First-principles data

| formula | symmetry | system | method | remark | result |
|---|---|---|---|---|---|
| ZrO2 | P42/nmc | interstitial Pd | DD-RSH-CAM | - | shortest Pd–O bond length, q = +4 1.95 Å; shortest Pd–O bond length, q = +2 1.96 Å; shortest Pd–O bond length, q = +1 2.14 Å; shortest Pd–O bond length, q = 0 2.25 Å |
| Os on Pt's site in free-standing monolayer 1T-PtSe2 | - | - | r2SCAN+rVV10 | - | equilibrium charge state at midgap 0.00 e |
| gas-phase dissociative attachment (e + IrH(PF3)4 → PF3 + IrH(PF3)3⁻) | - | - | r2SCAN-D4//ωB97X-D3(BJ) | not checked against measurements | thermochemical threshold at 0 K -0.31 eV |
| amorphous ternary oxide containing indium and gallium in a mole ratio of 2 to 1 | - | O atom (bonded to 4 In at 2.20 to 2.27 Å), no defects, quench #1 | r2SCAN with semicore states | such values missed their lab check; a learned potential made the glass | electric quadrupole coupling constant C_Q of the O-17 nucleus 2.57 MHz |
| rocksalt-structured GaN with 8.33% of its cation sites taken by Zn and 8.33% by Ti | - | cell and ions relaxed to zero stress, single Ga40Zn4Ti4N48 SQS cell | r2SCAN meta-GGA | not checked against measurements | a lattice parameter 4.234 Å |
| regular O atom near the interface of amorphous Al2O3 on ZnO(11-20) | - | 3.5 Å into the amorphous Al2O3 from interface 2, total charge +1, reaction: O-H → H on another O, sought towards the channel's middle | r2SCAN meta-GGA | one path at one site in one model; the bonds that change differ from those named; not checked against measurements | forward activation energy 0.29 eV; E_a,rev 0.86 eV; ΔE = E_final − E_initial -0.57 eV |
| cubic cuprous oxide (Cu2O) | Pn-3m, no. 224 | carbon on the copper site (CCu) | r2SCAN with HSE06 band edges + a hydrogenic model with r2SCAN's band mass | spin-orbit coupling matters here, and is left out | (+/0) donor level above the valence band 1.88 eV; (+/0) donor level below the conduction band 0.15 eV |
| non-crystalline In-Ti oxide with In and Ti in a 5:1 molar ratio | - | - | r2SCAN meta-GGA | a learned potential made the glass; not checked against measurements | fraction of 2-fold coordinated O atoms 1 %; fraction of 3-fold coordinated O atoms 45 %; fraction of 4-fold coordinated O atoms 54 %; fraction of 5-fold coordinated O atoms 0 % |
| silicon (Si) | - | single vacancy (VSi), lowest-energy configuration for each charge state | HSE06 hybrid DFT | the spin is unsure | relaxation volume of the defect with charge -1, electron chemical potential at the VBM -22.2 Å³; relaxation volume at charge -1, Fermi level at the bottom of the conduction band -19.4 Å³; lowest (most negative or least positive) strain derivative of the formation energy among defect orientations, (001) biaxial tension, charge state -1, Fermi level at the valence band maximum 87 meV/%; largest (most positive) strain derivative of the formation energy among defect orientations, (001) biaxial tension, charge state -1, Fermi level at the valence band maximum 339 meV/%; rate of change of the formation energy with uniaxial-stress tensile strain along [110], q = -1, Fermi energy at the valence band edge, lowest value over orientations 41 meV/%; formation energy change per unit tensile strain under [110] uniaxial stress, highest value over orientations, q = -1, E_F at the valence band maximum 238 meV/% |
| the reaction SiH4* → SiH3* + H* on Si-terminated C54-TiSi2(111) precovered with 10.3 Cl per nm² | - | 1.36 nm² cell | harmonic transition-state theory on rev-vdW-DF2 | this method missed its lab check on clean surfaces' barriers; the surface itself rearranges; the layer rearranges into a lower form than its reference; the layer has a lower arrangement that the search missed; counts from the reactant's rearranged layer; the top may be too high, as its layer is in a higher form than the reactant's; may include a further rebuilding of the surface | base-10 logarithm of the forward reaction rate constant in s⁻¹ at 200 °C 0.3; base-10 logarithm of the forward reaction rate constant in s⁻¹ at 300 °C 2.0; base-10 logarithm of the forward reaction rate constant in s⁻¹ at 400 °C 3.2 |
| interstitial O in amorphous In-Ga-Zn oxide (In:Ga:Zn = 1:1:2) | - | at a site where it rests at charge 0 as a peroxide ion, with O bonded to Ga at 2.13 Å, Zn at 2.16 Å, In at 2.22 Å, and O bonded to Ga at 1.91 Å, Zn at 2.10 Å, Zn at 2.11 Å | DD-PBE0 | a learned potential made the glass; not checked against measurements, and a related check on crystals missed; a single hole may be bound too weakly; one site in one model; includes a lasting rearrangement of the glass | effective correlation energy U_eff -0.57 eV |
| the aqueous cleavage of the Si-O bond of Si(OSiH3)3-OH (a cluster model of SiO2) by HF with H3PO4 | - | 3 further explicit waters, etchant at 1 mol/L, its parts already together, associative path | LC-ωPBE-D3(BJ)/SMD//B3LYP-D4 | this method missed its lab check; in ωB97M-V/SMD it lies below a neighboring minimum, so is no barrier from that side | Gibbs free energy change from the isolated reactants to the second transition state (hydrogen transfer) at 25 °C 38.3 kJ/mol; ΔG(separated reactants → TS3) at 25 °C with 2 H transfers in TS3 36.6 kJ/mol |
| β-gallium oxide | - | nitrogen on the oxygen site (NO), lowest-energy configuration for each charge state | HSE06 hybrid DFT | not checked against measurements | minimum eigenvalue of the elastic dipole tensor P(q = -1), electron chemical potential at the VBM (positive for a defect that expands the host) 3.5 eV; middle eigenvalue of the elastic dipole tensor, charge state -1, E_F at the valence band maximum (positive for lattice expansion) 3.7 eV; highest elastic dipole principal value for the defect with charge -1, Fermi level at the top of the valence band (expansion positive) 5.1 eV |
| isolated neutral Mg–V diatomic system | - | lowest-energy state found, separate α and β spatial orbitals | scalar-relativistic r2SCAN | - | S² expectation value at an internuclear distance of 1.6 Å 8.99; S² expectation value at an internuclear distance of 1.8 Å 9.04; S² expectation value at an internuclear distance of 2 Å 9.06; S² expectation value at an internuclear distance of 2.2 Å 8.76; S² expectation value at an internuclear distance of 2.4 Å 8.77; S² expectation value at an internuclear distance of 2.6 Å 8.77 |
| CH2CH* → CH2C* + H* on the Si-terminated tetragonal MoSi2(112) surface | - | - | rev-vdW-DF2 | this method missed its lab check; the surface itself rearranges | forward activation barrier from the adsorbed reactant 1.01 eV |
| a-Si:H (10% H, H12Si108 cell) | - | one CH4 molecule, at rest in the lowest-energy site of one cell, centered 2.53 Å from the nearest atom of the pristine glass, shortest H–H contact 2.21 Å | r2SCAN+rVV10 | a learned potential made the glass | 7th highest guest harmonic frequency in the frozen-host approximation 1300 1/cm; 8th highest guest harmonic frequency in the frozen-host approximation 1300 1/cm; 9th highest guest harmonic frequency in the frozen-host approximation 1290 1/cm; 10th highest guest harmonic frequency in the frozen-host approximation 270 1/cm; 11th highest guest harmonic frequency in the frozen-host approximation 200 1/cm; 12th highest guest harmonic frequency in the frozen-host approximation 170 1/cm |
| [MoF3(OH)2(H2O)]⁻ in aqueous solution | - | octahedral, S = 1 | B3LYP-D4/C-PCM with 12 explicit outer waters | - | mean length of the Mo–F bonds 2.021 Å; average molybdenum–hydroxide bond distance 1.922 Å; d_avg(Mo–OH₂) 2.255 Å; number of H-bonds donated to outer-shell waters 4; total number of HBs accepted from the outer solvating waters 6 |
| Zn and Ti co-doped wurtzite GaN (25% and 25% of cation sites, respectively) | - | cell and ions relaxed to zero stress, single Ga24Zn12Ti12N48 SQS cell | r2SCAN meta-GGA | not checked against measurements | thickness-extensional coupling factor squared, k_t² 2.5 % |
| amorphous Ga-Zn oxide (Ga:Zn = 1:2) | - | Zn atom (bonded to 4 O; 2.10 Å from the defect) at an O vacancy holding one H (charge -1; as H on metal; the missing O was bonded to 4 Zn; nearest metals Zn at 1.6 Å, Zn at 1.8 Å, Zn at 1.9 Å, Zn at 2.1 Å and Zn at 2.9 Å) | r2SCAN meta-GGA | not checked against measurements; a learned potential made the glass; it may ionize in a larger cell; metals trap two of the electrons, and in HSE06 such forms are almost never as stable as charge +1; without the cell's charged background, about 0.2 eV higher per unit of positive charge; with the core hole its sign may differ | initial-state contribution to the Zn 1s binding energy shift from the average over Zn atoms in the defect-free film 0.17 eV; Zn 1s BE shift (initial state only, same atom, defective minus pristine) 0.02 eV |
| dissociation of SiClN(C(CH3)(NCH(CH3)2))(CH(CH3)2)* into iPr-amd* and SiCl* on Ni-terminated δ-Ni2Si(100) (b < a < c setting) | - | iPr-amd: N,N'-diisopropylacetamidinate | harmonic transition-state theory on RPBE//rev-vdW-DF2 | - | base-10 logarithm of the forward reaction rate constant in s⁻¹ at 200 °C 4.0; base-10 logarithm of the forward reaction rate constant in s⁻¹ at 300 °C 5.5; base-10 logarithm of the forward reaction rate constant in s⁻¹ at 400 °C 6.5; 300 °C reverse rate constant per site at unit coverages, log10(k/s⁻¹) 4.4 |
| GaN/SiO2 heterostructure formed on the polar surfaces of GaN | - | Ga atom (bonded to 1 H at 1.82 Å and 4 N at 1.97 to 2.02 Å; bonded to the added H; 5.8 Å into the GaN from the interface at the Ga face (0001) of GaN) at interstitial H (charge -1; 5.2 Å into the GaN from the interface at the Ga face (0001) of GaN) in a stack | r2SCAN ΔSCF on HSE06 geometries | atoms' shifts narrowly missed their lab check; one small model of the interface | ΔBE(Ga 2p) vs. the interior average of defect-free GaN -0.68 eV |
| reaction [HfCl2(OH)4]²⁻ + Cl⁻ + H⁺ ⇌ [HfCl3(OH)3]²⁻ + H2O in aqueous solution | - | - | r2SCAN-D4/SMD//B3LYP-D4 with 12 explicit outer waters | not checked against measurements, and ωB97M-V/SMD's mean absolute error on binding constants is 1.8 log units | log_10 K (25 °C) 1.5 |
| cubic IrAl | Pm-3m, no. 221 | freestanding 0.75 nm (100) film, thickness 5 atomic layers, two Al-terminated surfaces, T = 300 K, I ∥ [010], resolved by atomic-sphere weights | r2SCAN meta-GGA | magnetic here, unlike the bulk, perhaps spuriously | relative contribution of atomic layer 1 from the top (aluminum) to the ballistic conductance 12.8 %; relative contribution of atomic layer 2 from the top (iridium) to the ballistic conductance 36.3 %; relative contribution of atomic layer 3 from the top (aluminum) to the ballistic conductance 1.8 % |
| amorphous HfO2 with 6.7×10¹⁴ OH/cm² | - | reaction O-H* + HfCl4 → O-HfCl3* + HCl at a full inhibitor layer of CF3COOH (bound by CF3COOH + OH* → C2O2F3* + H2O; 4.2 per nm²), less one molecule per cell,, lateral cell area 1.19 nm², under 10 Pa of gas | transition-state theory on HSE06-D3(BJ)//r2SCAN+rVV10 | not checked against measurements; from a constrained structure, not a true saddle; one patch of a glass that a learned potential made; the products lie above the transition state; with estimated vibrations | Arrhenius activation energy for reaction from the adsorbed state (250 °C) 0.77 eV; log10 of the rate constant from the adsorbed state in s⁻¹ at 250 °C 5.7; log10 of the probability of reaction per gas-surface collision at 250 °C -5.7 |